Calculations on VSn2 (I4/mcm) with HSE12s yield a density of states within about 0.2 eV of the Fermi level of 0.556 states/eV per atom.

With PBEsol, we obtain for Mg4ZnS3Se2 (Cm) a volume of 23.2 Å³ per atom.

With LDA, we obtain for VMoC (P3m1) a density of states within about 0.4 eV of the Fermi level of 0.507 states/eV per atom.

With HSE06, we obtain for a Fe_{Ni} center in PdCo2NiGe2 (P3m1) (1 in every 6 substituted) (remark: doubtful: it includes the strain energy of another functional's geometry) a substitution energy of 1.06 eV.

Calculations on YNpH4 (P4/mmm) with vdW-DF2 yield a magnetic moment of 0.70 μB per atom.

Calculations on gamma-Mg2GeO4 with HSE06 yield a bulk modulus of 180 GPa. When it is measured, the bulk modulus is 179 GPa (spinel, single crystal, 298 K, adiabatic).

With HSE06, we obtain for a SrPbSe2(110) slab (P4/mmm) (15.4 Å thick film) an ionization energy of 4.52 eV.

With EAM (force field), we obtain for Fe3Ni3Pd2 (Cmmm) a volume of 12.3 Å³ per atom.

With HSE06, we obtain for a Ba3MnSb2O6(10-10) slab (P-3m1) (10.0 Å thick film) a magnetic moment of 0.42 μB per atom.

Calculations on a neutral Sb_{In} center (site 5 of 6) in In6GaSb7 (P1) (calculated in a cell of 28 atoms) with HSE06 yield a calculated gap between filled and empty levels of 0.000 eV.

Calculations on LiYPo2 (R-3m) with r²SCAN yield an electron effective mass of 0.42 electron masses.

Calculations on Bi2Ti2O7 (C2/m) with r²SCAN yield a volume of 14.6 Å³ per atom.

With MACE-MPA-0 (machine-learned potential), we obtain for Cs4Pd2TeSe3 (Pm) a formation energy of -0.87 eV per atom.

With AM05, we obtain for a neutral C_{i} center in CoCu2Al3 (P3m1) (calculated in a cell of 54 atoms) a density of states within about 0.4 eV of the Fermi level of 0.489 states/eV per atom, a spin polarisation near the Fermi level of -12.08 %, a net spin moment of the cell of 3.837 μB and a largest spin moment on one atom of 0.555 μB.

With r²SCAN, we obtain for a HfAuZn4(11-20) slab (P6/mmm) (8.6 Å thick film) a surface energy of 1.36 J/m².

With rVV10, we obtain for an isolated sheet of CdI2-type VBr2 (P-3m1) (layer count 2) (remark: not the ground state) a cleavage energy of 0.30 J/m².

Calculations on rutile VO2 (P42/mnm) with MS-B86bl yield a density of states within about 0.4 eV of the Fermi level of 0.441 states/eV per atom, a spin polarisation near the Fermi level of 99.55 % and a largest spin moment on one atom of 1.124 μB.

With PBE0, we obtain for O1-NiO2 (P-3m1) a calculated widest gap near the Fermi level of 3.293 eV and a calculated gap between filled and empty levels of 3.293 eV.

Calculations on a CuZnBi(110) slab (F-43m) (8.7 Å thick film) with HISS (remark: doubtful: it includes the strain energy of another functional's geometry) yield a surface energy of 0.33 J/m².

With vdW-DF-cx, we obtain for a Ni_{Al} center (11-fold site) in ZrPdAl5 (P4/mmm) (1 in every 20 substituted) a density of states within about 0.4 eV of the Fermi level of 0.326 states/eV per atom.

Calculations on a sheet of TaGaOCl4 (C2) (1 layer) with HSE06 yield an electron affinity of 4.73 eV.

Calculations on an In_{Cu} center in ilmenite-type CuVO3 (R-3) (1 in every 8 substituted) with PBEsol yield a substitution energy of -0.58 eV.

Calculations on a Sn_{Ga} center (next to 8 Ga and 4 Hf) in HfZrGa6 (P4/mmm) (1 in every 24 substituted) with PBEsol yield a density of states within about 0.4 eV of the Fermi level of 0.435 states/eV per atom.

With PBEsol+DMFT, we obtain for CuF3 (P6_322) a largest lasting moment of a d shell in the paramagnet of 1.789 μB and a largest instantaneous moment of a d shell of 1.838 μB.

With PBEsol, we obtain for a neutral Pd-on-Zn antisite in Pd8Zn2P (P4/mmm) (44-atom cell, from the pure elements) a formation energy of 1.01 eV.

Calculations on Si2GeN4 (P2_1/m) with r²SCAN yield a lattice constant a of 7.726 Å, a lattice constant b of 2.961 Å, a lattice constant c of 7.762 Å, a density of 3.980 g/cm³, a mean distance to the nearest neighbour of 1.744 Å and a β of the conventional cell of 119.7 °.

With r²SCAN, we obtain for a RbAgHgSe2(010) slab (C2/m) (6.6 Å thick film) an electron affinity of 3.04 eV.

Calculations on a neutral W_{Ti} center in TiWB2 (Amm2) (calculated in a cell of 28 atoms) with r²SCAN+SOC yield a density of states within about 0.4 eV of the Fermi level of 0.262 states/eV per atom.

With r²SCAN+D3(BJ)-ATM, we obtain for Ta substituting for Mg in MgLa2GeO6 (R-3) (1 in 4) a net spin moment of the cell of 3 μB and a largest spin moment on one atom of 1.126 μB.

Calculations on a neutral V_{N} center in MgSc3N (Pm-3m) (35-atom cell, chemical potentials of the pure elements) with PBEsol yield a formation energy of 4.39 eV.

Calculations on Ca6Sc2N2BiSb3 (C2) with r²SCAN yield a volume of 24.6 Å³ per atom.

Calculations on Sb substituting for Sn in Sc6PtSn2 (P31m) (1 in 12) with r²SCAN+SOC (remark: doubtful: it includes the strain energy of another functional's geometry) yield a substitution energy of -0.63 eV.